First-principles data

According to r2SCAN+rVV10, Au2K3RbSb2 [Pm] has a size of the Au NMR quadrupolar coupling C_Q of 639 MHz and a highest Au NQR frequency of 319 MHz. According to r2SCAN+rVV10, Cl10OsY6 [P-1] has a magnetic moment of 0.00 μB/atom. According to r2SCAN, the 193Ir Mössbauer effect in F6IrRbTl [P-31c] has a Mössbauer quadrupole splitting of iridium of -7.02 mm/s, a zz component of the Ir electric-field-gradient tensor in its principal axis system of -44.8 ×10²¹ V/m² and a (V_xx − V_yy)/V_zz at the Ir site of 0.31. According to r2SCAN with HSE06 band edges, Mg vacancy in Mg2V2O7 [P-1] (site 2i at 0.01 0.29 0.08, in the growth that favours it most) has an energy of defect formation with the Fermi level at the gap centre of 3.11 eV. According to r2SCAN+rVV10 with HSE06 band edges, substitutional nitrogen on the sulfur site in 2H-moly disulfide (at the defect's most favorable μ limit) has an energy of defect formation with the Fermi level at the gap centre of 1.19 eV. According to r2SCAN, manganese hopping between interstitial positions in 3C-carborundum (charge state +1) (remark: only the highest hops were relaxed with spin polarisation; At the saddle of hop 1, ⟨S²⟩ is above 1, so a quintet or higher spin is mixed in too; At the saddle of hop 1 the triplet is lower still, by 0.15 eV, so the defect may change its spin there; Yamaguchi's spin projection, with the triplet's ⟨S²⟩ of 2.58, would put the pure singlet at the saddle of hop 1 at roughly 3.7 eV; If the spin changes on the way, to 4 unpaired electrons, the barrier in r2SCAN could be as low as 2.45 eV; If the spin changes on the way, to 2 unpaired electrons, the barrier in r2SCAN in the smaller cell could be as low as 3.25 eV) has a barrier to migration along, but not necessarily only along, [0 1 -1] of 3.45 eV. At the r2SCAN level, K2Pd3S4 [Fddd] shows a Frohlich coupling strength for holes of 4.87 and a hole-polaron binding energy E_b of 80 meV. At the r2SCAN level, Ti3AlC2 on H-terminated diamond(001) shows an interface energy of 0.44 J m-2. According to r2SCAN, CuGe4Ir [I4/mcm] has a (V_xx − V_yy)/V_zz at the Ge site of 0.21. At the r2SCAN level, AsScSe [I4/mmm] shows a T_lum (film thickness 10 nm) of 30 %. At the r2SCAN with HSE06 band edges level, substitutional chlorine on the oxygen site in CuNbO3 [P2_1/c] (at (0.25, 0.62, 0.01), Wyckoff 4e, for the growth condition that minimizes the defect's E_f) (remark: further charges may be stable) shows an energy of defect formation with the Fermi level at the gap centre of 1.65 eV. According to r2SCAN + SOC, CrFeNi [I4mm] has a magnetocrystalline anisotropy constant of -0.79 MJ/m³ and a magnetocrystalline anisotropy energy of -0.088 meV per magnetic atom. According to r2SCAN, In3La9O2 [P-3m1] has a zz component of the O electric-field-gradient tensor in its principal axis system of -0.09 ×10²¹ V/m², a (V_xx − V_yy)/V_zz at the O site of 0.35, a size of the O NMR quadrupolar coupling C_Q of 0.056 MHz and a highest O NQR frequency of 0.016 MHz. According to r2SCAN+rVV10 with HSE06 band edges, 1L-arsenene/1L-MgAl2Se4 has an E_c(arsenene) - E_c(MgAl2Se4) of -0.268 eV. According to r2SCAN, CuLaNiSn2 [P4/nmm] has a C44 of 23.5 GPa. At the r2SCAN level, Ir2SrZn [R-3m] shows a size of the Ir NMR quadrupolar coupling C_Q of 247 MHz and a highest Ir NQR frequency of 123 MHz. According to r2SCAN, AgCuAl2Se4 [I-42m] has a largest linear electro-optic coefficient of 0.17 pm/V, a largest product of the cubed refractive index and the Pockels coefficient of 2.82 pm/V and a largest n³r divided by the dielectric constant along the field of 0.34 pm/V. According to r2SCAN with HSE06 band edges, substitutional barium on the rubidium site in F5HfRb [Cmce] (at the defect's most favorable μ limit) (remark: further charges may be stable) has a charge-state 0 formation energy (E_F at the VB maximum) of 1.01 eV. At the r2SCAN + SOC level, Pt3Rh [Pmmm] shows a magnetocrystalline anisotropy constant of 1.02 MJ/m³, a magnetocrystalline anisotropy energy of 0.38 meV per magnetic atom and a magnetic anisotropy field H_K of 6.2 T. According to r2SCAN + SOC, MgFePd4Ga2 [P4/mmm] has a magnetocrystalline anisotropy constant of 0.17 MJ/m³ and a magnetocrystalline anisotropy energy of 0.13 meV per magnetic atom. According to r2SCAN, Al4PtRuY2 [Amm2] has a zz component of the Pt electric-field-gradient tensor in its principal axis system of 12.5 ×10²¹ V/m² and a (V_xx − V_yy)/V_zz at the Pt site of 0.94. At the DD-RSH-CAM level, Cu on Zn's site in Cu2ZnIn2S5 [Cm] shows a (+1/0) defect level above the top of the valence band of 0.38 eV, a (+1/0) defect level below the bottom of the conduction band of 1.29 eV, a (0/-1) defect level above the top of the valence band of 0.99 eV and a (0/-1) defect level below the bottom of the conduction band of 0.68 eV. According to HSE06 + SOC, holes in LuYO2(O2) [Cm] has a 600 K Seebeck coefficient when doped to 1e+18 carriers per cubic centimeter of 780 μV/K, a 600 K Seebeck coefficient when doped to 1e+19 carriers per cubic centimeter of 582 μV/K, a 600 K Seebeck coefficient when doped to 1e+20 carriers per cubic centimeter of 386 μV/K and a 600 K Seebeck coefficient when doped to 1e+21 carriers per cubic centimeter of 206 μV/K. At the r2SCAN + SOC level, Fe3CoNi2 [Cmmm] shows a cobalt orbital moment m_orb for S ∥ a of 0.065 μ_B. At the r2SCAN+rVV10 with HSE06 band edges level, substitutional chromium on the bismuth site in Bi2OS2 [P4/nmm] (Wyckoff 2c, x = 0.25, y = 0.25, z = 0.09, in the chemical potential limit that most favors the defect) shows a charge-state +4 formation energy (E_F at the VB maximum) of -0.22 eV. According to r2SCAN, CaGe2IrRu [I-4m2] has a size of the Ru NMR quadrupolar coupling C_Q of 30.4 MHz, a highest Ru NQR frequency of 9.12 MHz, a zz component of the Ir electric-field-gradient tensor in its principal axis system of 15.6 ×10²¹ V/m², a (V_xx − V_yy)/V_zz at the Ir site of 0.00, a size of the Ir NMR quadrupolar coupling C_Q of 307 MHz and a highest Ir NQR frequency of 154 MHz. At the r2SCAN+rVV10 with HSE06 band edges level, monolayer PbI2 contacted by Rh(110) (remark: the sheet didn't stay whole; this method failed a lab check: a barrier's change between two contacts, against spectra) shows an n-type Schottky barrier height of 0.813 eV. At the HSE06 level, Cs3PaPu2Se6 [C2/m] shows a calculated band-gap energy of 0.38 eV. According to HSE06, an oxygen vacancy in M-type terbium orthotantalate (8f site at (0.24, 0.47, 0.21)) (remark: 4f levels left out) has a (-1/-2) defect level above the top of the valence band of 5.60 eV and a (-1/-2) defect level below the bottom of the conduction band of 0.11 eV. At the r2SCAN+rVV10 level, AlAuMg2Se4 [I-42m] shows a size of the Au NMR quadrupolar coupling C_Q of 104 MHz and a highest Au NQR frequency of 51.9 MHz. At the r2SCAN level, BaSrMgTaO6 [F-43m] shows a stiffness constant D in the magnon dispersion E = Dq² of 580 meV Å² and a magnetic exchange stiffness (A_ex) of 1.7 pJ/m. According to r2SCAN+rVV10 and r2SCAN, Se2O2F2 [C2] has an e⁻ polaron eff. mass of 3.9 m₀.